First-principles data

Within DFT-r2SCAN, SrScGa2Al2 intermetallic (P-3m1) is found to have a quadrupole coupling size (Ga) of 20.4 MHz, a highest NQR line (Ga) of 10.2 MHz, a field gradient Vzz (Al) of 2.19 ×10²¹ V/m², a field gradient's asymmetry (Al) of 0.00, a quadrupole coupling size (Al) of 7.78 MHz and a highest NQR line (Al) of 2.33 MHz.

SmCo2B2 (samarium cobalt boride) (I4/mmm) was studied in DFT-r2SCAN, where its interband ε2 (3 eV) equals 8.7 and its interband ε2 (5 eV) equals 7.8.

Within DFT-r2SCAN, Zr3Ni4Si4 (zirconium nickel silicide) (Immm) is found to have a volume of 14 Å³ per atom.

Within r2SCAN+rVV10, CsK2Te2 (cesium potassium telluride) (P2_1/m) is found to have an electrons per atom (filled shells, Te 5p) of 5.0 and a band centre from the Fermi level (filled shells, Te 5p) of -1.96 eV.